interstitial O defect in the near-interface region of a SiO2/4H-SiC(1-100) stack, 0.0 Å into 4H-SiC from interface 2, configuration with 1 C + 1 Si neighbours in the +1 state and 2 Si neighbours in the -2 state; TASK (remark: one site in one model; a metastable level in HSE06; its rebonding leaves an atom further out short of a bond; the defect moves or rebonds away from this site; its depth differs with its charge; the same calculation in HSE06 missed its lab check); position of the -1/-2 charge transition level relative to the valence-band maximum of 4H-SiC 2.80 eV
a Si vacancy near the interface of Al2O3 on 4H-SiC(0001), 1.4 Å into the 4H-SiC from interface 2, the C face, (000-1), of 4H-SiC against Al2O3, at a site bonded to 4 C; HISS (remark: one site in one model; a metastable level in HSE06; the defect moves or rebonds away from this site; the same calculation in HSE06 missed its lab check); position of the +1/0 charge transition level relative to the valence-band maximum of 4H-SiC 3.09 eV